First-principles data

1. elementary step BHOC(CH3)(CHC(CH3)(O))* → BOC(CH3)(CHC(CH3)(O))* + H* over the Ru(10-15) slab: optB88-vdW//rev-vdW-DF2 (remark: the same calculation in rev-vdW-DF2 missed its lab check) barrier height from the adsorbed reactant to the transition state 0.06 eV
2. dissociation of adsorbed CH2CC into adsorbed CHCC and H on Mo(110): RPBE//rev-vdW-DF2 barrier height from the adsorbed reactant to the transition state 0.74 eV
3. splitting of surface-bound HCl into adsorbed chlorine and hydrogen atoms on Co/Si-terminated CoSi2(110): r²SCAN+rVV10//rev-vdW-DF2 (remark: the same calculation in rev-vdW-DF2 missed its lab check) barrier height from the adsorbed reactant to the transition state 0.10 eV, transition-state energy relative to the gas-phase reactant -0.25 eV
4. the reaction CH2C* → CHC* + H* on Si-terminated NiSi2(111): RPBE//rev-vdW-DF2 barrier height from the adsorbed reactant to the transition state 1.41 eV
5. HCO_ads → CO_ads + H_ads on aluminum-terminated Al3Ti(110): optB88-vdW//rev-vdW-DF2 (remark: the same calculation in rev-vdW-DF2 missed its lab check) barrier height from the adsorbed reactant to the transition state 0.64 eV
6. the reaction CH3NH2* → CH3NH* + H* on Rh(111): r²SCAN+rVV10//rev-vdW-DF2 (remark: the same calculation in rev-vdW-DF2 missed its lab check; the slab's lower magnetic state isn't used) barrier height from the adsorbed reactant to the transition state 1.38 eV, transition-state energy relative to the gas-phase reactant -0.12 eV
7. AlH2F(a) → AlH2(a) + F(a) on CoAl(110)-Al/Co: rev-vdW-DF2 (remark: this method missed its lab check) barrier height from the adsorbed reactant to the transition state 1.37 eV, transition-state energy relative to the gas-phase reactant -2.08 eV
8. dissociation of adsorbed CH2CCH into adsorbed CH2CC and H on Cu(111): r²SCAN+rVV10//rev-vdW-DF2 (remark: the same calculation in rev-vdW-DF2 missed its lab check) barrier height from the adsorbed reactant to the transition state 1.41 eV
9. breakdown of Ni(PF3)2 already adsorbed on Al/Ni-terminated NiAl(110) into Ni(PF3)* and PF3*: optB88-vdW//rev-vdW-DF2 (remark: the same calculation in rev-vdW-DF2 missed its lab check) barrier height from the adsorbed reactant to the transition state 0.54 eV
10. reaction SiH* → H* + Si* on Si/Ti-terminated C54-TiSi2(131) (axes a < b < c): RPBE//rev-vdW-DF2 barrier height from the adsorbed reactant to the transition state 0.19 eV
11. dissociation of adsorbed SiHCl into adsorbed SiH and Cl on W(110): optB88-vdW//rev-vdW-DF2 (remark: the same calculation in rev-vdW-DF2 missed its lab check) barrier height from the adsorbed reactant to the transition state 0.45 eV
12. dissociation step *Ir(CH2CHCH2)(CO)3 → *Ir(CO)3 + *CH2CHCH2 on the (211) facet of Ir: rev-vdW-DF2 (remark: this method missed its lab check; it probably has a faster way to split) barrier height from the adsorbed reactant to the transition state 0.21 eV, transition-state energy relative to the gas-phase reactant -3.77 eV